Simulation summary

Mn₃Ta₂Si in P6₃/mmc by DFT-r2SCAN → Wulff shape elongation 1.13, flatness of the equilibrium crystal shape 1, Wulff area ratio A_{hkl}/A_total for the dominant form 35 %, area-weighted mean surface energy from the Wulff construction 2.56 J m-2, formation energy ΔEf for a 5 nm crystallite -0.084 eV per atom, Wulff shape sphericity Ψ 0.97
TiCu₄Te₄ in I-42m by r²SCAN+rVV10 (remark: with most of the surface rearranged) → Wulff shape elongation 1, flatness of the equilibrium crystal shape 1, Wulff area ratio A_{hkl}/A_total for the dominant form 43 %, area-weighted mean surface energy from the Wulff construction 0.61 J m-2, formation energy ΔEf for a 5 nm crystallite -0.216 eV per atom, Wulff shape sphericity Ψ 0.95